Calculated properties

When the etch step (*Si)GeH2(OH) + HF(g) + H2O(g) → *SiH + GeH2F(OH)(g) + H2O(g) (HF breaking the last Ge-Si back bond, with H2O as the proton's relay) on H-covered Si(111) with one adatom bound to each topmost Si (1.15 nm² surface cell) is calculated with HSE06-D3(BJ)//r2SCAN+rVV10 with a CCSD(T) cluster correction (remark: not checked against measurements; the reference surface relaxed to a lower form), the total binding energy of the two coadsorbed reactants relative to the free molecules and surface (negative if bound) is -0.84 eV, the ΔE (separated reactants → separated products) is -0.15 eV, the energy change on forming the adsorbed products from the separated reactants is -0.66 eV and the ΔE_des for removal of both gas-phase products is 0.51 eV. When the etch step (*N)2(*NH)SiF + HF(g) + iPrOH(g) → (*N)2SiF2···*NH2 + CH3(CH(CH3)(OH))(g) (HF adding across the Si-N back bond (to *NH), with iPrOH as the proton's relay) on β-Si3N4(0001) with a NH2 coverage of 6.0 nm⁻² and a NH coverage of 6.0 nm⁻² (1.50 nm² surface cell) is calculated with ωB97M-V//r2SCAN+rVV10 (remark: not checked against measurements), the total binding energy of the two co-adsorbed molecules before reaction (negative if bound) is -1.29 eV, the ΔE_rxn (separated reactants → separated products) is 0.22 eV, the energy of the adsorbed product state with respect to the separated reactants is -0.50 eV and the desorption energy of the product molecule is 0.72 eV. When the etch step *TiF + *O + HF(g) + H2O(g) → *TiF-F + *O-H + H2O(g) (HF splitting its H-F bond over TiF and O, with H2O as the proton's relay) on fluorine-covered rutile TiO2(110) slab with 5.2 atop and 5.2 bridge-site F atoms per nm² (1.15 nm² surface cell) is calculated with HSE06-D3(BJ)//r2SCAN+rVV10 (remark: not checked against measurements; sensitive to the slab's thickness; the surface is metastable, as it has a lower form), the total binding energy of the two co-adsorbed molecules before reaction (negative if bound) is -0.77 eV and the ΔE_rxn (separated reactants → separated products) is 0.88 eV. We ran rev-vdW-DF2//r2SCAN+rVV10 on the etch step (*O)2Si(CH3)2 + HF(g) + NH3(g) → (*O)2SiF(CH3) + CH4(g) + NH3(g) (HF replacing CH3, with NH3 as the proton's relay) on amorphous SiO2 with 4.1 Si-CH3 per nm² (at the Si that starts bonded to O at 1.64, O at 1.65, C at 1.84 and C at 1.85 Å, whose 1.84 Å bond breaks, 1.45 nm² cell) (remark: not checked against measurements; one patch of a glass that a learned potential made; one site of one small amorphous model) and found that its total binding energy of the two coadsorbed reactants relative to the free molecules and surface (negative if bound) is -1.20 eV. When the etch step (*Ge)(*Si)Si(OH)2 + H2O(g) + H2O(g) → (*Ge)Si(OH)3 + *SiH + H2O(g) (H2O breaking the Si-Si back bond, with a second H2O as the proton's relay; once the site has reacted with 1 H2O) on (2×1) Si0.5Ge0.5(100) with one hydrogen atom chemisorbed on each atom of the surface dimers (at the Si (initially O 1.64/1.65 Å, Si 2.36 Å, Ge 2.41 Å) where the 2.36 Å bond breaks, 1.22 nm² cell area) is calculated with HSE06-D3(BJ)//r2SCAN+rVV10 with a ωB97M-V cluster correction (remark: not checked against measurements; one random arrangement of the alloy), the total binding energy of the two coadsorbed reactants relative to the free molecules and surface (negative if bound) is -0.96 eV. We ran rev-vdW-DF2//r2SCAN+rVV10 on the etch step (*Ge)GeH2F + HF(g) + H2O(g) → *GeH + GeH2F2(g) + H2O(g) (HF breaking the last Ge-Ge back bond, with H2O as the proton's relay) on H-covered Ge(111) with one adatom bound to each topmost Ge (1.25 nm² surface cell) (remark: not checked against measurements) and found that its total binding energy of the two coadsorbed reactants relative to the free molecules and surface (negative if bound) is -0.92 eV, its ΔE (separated reactants → separated products) is 0.01 eV, its energy change on forming the adsorbed products from the separated reactants is -0.44 eV and its ΔE_des for removal of both gas-phase products is 0.45 eV. When the etch step (*NH)(*O)SiF2 + HF(g) + H2O(g) → (*NH)SiF3 + *OH + H2O(g) (HF breaking the Si-O back bond, with H2O as the proton's relay; once the site has reacted with 1 HF) on NH2/OH/NH-terminated a-Si2N2O (1.7, 3.4 and 3.4 groups/nm², respectively) (at the Si initially bonded to F at 1.58 and 1.60 Å, O at 1.62 Å and N at 1.68 Å, breaking its 1.62 Å bond, 1.18 nm² cell) is calculated with RPBE//r2SCAN+rVV10 (remark: not checked against measurements; one patch of a glass that a learned potential made; one site of one small amorphous model; the surface is metastable, as it has a lower form), the total binding energy of the two coadsorbed reactants relative to the free molecules and surface (negative if bound) is -0.92 eV and the ΔE_rxn (separated reactants → separated products, best site found) is -0.83 eV. When the etch step *GaF2 + *N + HF(g) + H2O(g) → *GaF2-F + *N-H + H2O(g), where F is shared with Ga (HF splitting its H-F bond over GaF2 and N, with H2O as the proton's relay) on (0001) surface of GaN with an F : top-Ga ratio of 3 : 4 (1.05 nm² surface cell) is calculated with ωB97M-V//r2SCAN+rVV10 (remark: not checked against measurements; the polar slab has an unscreened field), the total binding energy of the two co-adsorbed molecules before reaction (negative if bound) is -3.04 eV. When the etch step *Ga + *OH + HF(g) + HF(g) → *Ga-F + HF(g) + H2O(g) (HF turning OH into H2O, with a second HF as the proton's relay) on hydroxylated β-Ga2O3(010), with 5.8 terminal OH and 5.8 bridging OH per nm² (1.37 nm² cell) is calculated with rev-vdW-DF2//r2SCAN+rVV10 (remark: not checked against measurements), the total binding energy of the two coadsorbed reactants relative to the free molecules and surface (negative if bound) is -1.44 eV, the ΔE (separated reactants → separated products) is 0.11 eV, the ΔE_rxn (separated reactants → separated products, best site found) is -0.38 eV and the energy change on forming the adsorbed products from the separated reactants is -1.79 eV.